Simulation summary

AgBiO2 (space group C2/m), (010) surface, 8.8 Å film; HSE; ionization potential: 5.21 eV
MoZrN2 (space group #187); GGA-PBE; volume: 11.0 Å³ per atom
HfTiN2 (space group P2/m), neutral Ti vacancy (site 2 of 2), 24-atom cell, from the pure elements; r2SCAN+rVV10 (remark: doubtful: it includes the strain energy of another functional's geometry); formation energy: 2.38 eV
tetragonal tin(II) oxide, sheet, 5-layer stack; r2SCAN+rVV10; ionization potential: 4.37 eV [expt.: SnO (P4/nmm): ionisation energy = 4.65 eV (film, p-type, measured in air, photoelectron spectroscopy in air)]
RuReB4 (space group #187), Mn_Ru center, 1-in-4 replacement; GGA-PBEsol; density of states within about 0.4 eV of the Fermi level: 0.209 states/eV per atom
boron nitride, sheet; r²SCAN; electron affinity: 0.81 eV
CuAu-ordered Ga2PAs (space group #115), C_P center, 1-in-8 replacement; GGA-PBEsol; lattice constant a: 3.877 Å; lattice constant c: 5.504 Å; mean distance from the doped site to its 4 nearest neighbours: 2.019 Å; change in volume per atom: -3.102 %
ZnCdO2 (space group #160), F_O center (next to 3 Cd and 1 Zn), 1-in-14 replacement; GGA-PBE; substitution energy: -1.13 eV
rock-salt PbTe (space group Fm-3m), (110) surface, 9.3 Å film; HSE06@PBE; ionization potential: 5.09 eV [expt.: PbTe (Fm-3m): ionisation energy = 5 eV (photoemission threshold)]
ThGe2 (space group I41/amd), (110) surface, 4.3 Å film; GGA-PBEsol; work function: 3.73 eV
SnPb4SeTe4 (space group #160), (11-20) slab, t_film = 6.9 Å; SCAN (remark: doubtful: it includes the strain energy of another functional's geometry); surface energy: 0.38 J/m²
Y2AsPO8 (space group #119); GGA-PBE; mean electron effective mass: 0.67 electron masses
TiSi2C3 (space group P63mc), N substituting for C (next to 4 Si), 16.7% N; HSE; calculated gap between filled and empty levels: 0.000 eV
zirconium titanate (space group #119), (100) slab, t_film = 7.8 Å; GGA-PBEsol; electron affinity: 4.00 eV
MoSeTe (space group #31), sheet, 1L; DFT-LDA (remark: doubtful: it includes the strain energy of another functional's geometry); formation energy: -0.39 eV per atom
SnGe (space group R-3m), (0001) surface, 21.2 Å film, hydrogen-capped; GGA-PBEsol; work function: 4.44 eV
NbTaSb2O10 (space group #1); mBJ; calculated band gap: 3.23 eV
Al3CuNi (space group #156); EAM (force field); shear modulus (Hill average): 10.74 GPa; Young's modulus (Hill average): 30.95 GPa; elastic constant C11: 104.8 GPa; elastic constant C12: 98.54 GPa; elastic constant C13: 64.27 GPa; elastic constant C33: 125.5 GPa
B3As2Sb (space group #44), Te_As center, 1-in-10 replacement; GGA-PBE (remark: doubtful: it includes the strain energy of another functional's geometry); substitution energy: 2.21 eV
HgZnMgTe3 (space group #44), (100) slab, t_film = 6.7 Å; GGA-PBE; ionization potential: 5.02 eV
NbHf2N3 (space group #71), neutral V_Hf center, supercell size: 30 atoms; GGA-PBEsol; mean outward shift of the defect site's first shell of neighbours: 0.077 Å; largest shift of a host atom: 0.138 Å
indium(II) telluride, (110) film, thickness ≈ 13 Å, Ga substituted for the outermost In; GGA-PBEsol; density of states within about 0.2 eV of the Fermi level: 0.461 states/eV per atom
In2SrSbP (space group #186), (11-20) slab, t_film = 4.4 Å; GGA-PBEsol (remark: doubtful: it includes the strain energy of another functional's geometry); surface energy: 0.52 J/m²
Si6CN7 (space group #147), dopants far apart; SevenNet-l3i5 (machine-learned potential); interaction energy of the pair (negative for attraction): -0.131 eV